DFT results

CRe₂SiY (No. 63), -2% equibiaxial strain in (001) by GGA-PBE -> volume 15 Å³ per atom
GeSi₇Zr₄ (No. 5) by PET-OMat-S (machine-learned potential) -> volume 17 Å³ per atom
Al₂Ru (No. 164) by GGA-PBEsol -> volume 15 Å³ per atom
In2GaAl4P7 (Imm2), +0.5% biaxial strain in the (001) plane by MACE-MPA-0 (machine-learned potential) -> volume 22 Å³ per atom
BiNbO₆Pb₂ (No. 38), +2% axial strain in the [001] direction by CHGNet 0.3.0 (machine-learned potential) -> volume 19 Å³ per atom
CN₂Nb₄Ta₂ (No. 5), +1% axial strain in the [001] direction by GGA-PBEsol -> volume 13 Å³ per atom
Ga₃InTe₄ (No. 156) by PBE+D3(BJ) -> volume 31 Å³ per atom
Si₂TiZr (No. 11), +1% equibiaxial strain in (100) by GGA-PBEsol -> volume 16 Å³ per atom
Hf₂NSe (No. 25) by MS2 -> volume 15 Å³ per atom
GeSb2Se4 (I-4m2) by GGA-PBEsol -> volume 25 Å³ per atom
AlAs₂Ga (No. 156) by r2SCAN meta-GGA -> volume 23 Å³ per atom
CuAu-I ordered As₂GaIn by MACE-MPA-0 (machine-learned potential) -> volume 27 Å³ per atom
LaSi2NbO8 (I-4m2), +2.25% biaxial strain in the (001) plane by GGA-PBE -> volume 13 Å³ per atom
Al₂GaInO₆ (No. 146), +2.4% axial strain in the [0001] direction by GGA-PBEsol -> volume 10 Å³ per atom
Mo₃S₇SeW (No. 156), -3% axial strain in the [11̄00] direction by GFN1-xTB (tight binding) (remark: doubtful: it relaxed to a cell whose proportions differ from the given one's by over 8%) -> volume 17 Å³ per atom
Al₂LaO₆Sc (No. 155) by DFT-LDA -> volume 10 Å³ per atom